{"compound": "an In vacancy near the interface of HfO2 on In-terminated InAs(001)", "system": "3.5 Å into the InAs from interface 2, the lower cation-terminated (001) face of InAs against HfO2, at a site bonded to 4 As", "method": "HSE", "remark": "one site in one model; one charge is only metastable; a nearby site is lower; a lower state of another sort isn't counted; not converged with the cell's size; this method missed its lab check", "(-1/-3) charge transition level above the VBM of InAs [eV]": 0.73, "(-1/-3) charge transition level below the CBM of InAs [eV]": -0.49, "-1/-3 CTL referenced to the VBM of amorphous HfO₂ [eV]": 2.85, "trap level (-1/-3) below EC of a-HfO₂ [eV]": 2.70}
{"compound": "vacant oxygen site near the boundary between the Al₂O₃ overlayer and indium-terminated InAs(001)", "system": "0.4 Å into the amorphous Al2O3 from interface 1, the upper cation-terminated (001) face of InAs against Al2O3", "method": "TASK", "remark": "one site in one model; includes a wider rearrangement of the stack; a lower structure may be missing; the same calculation in HSE06 missed its lab check", "(+2/0) charge transition level above the VBM of InAs [eV]": 0.42}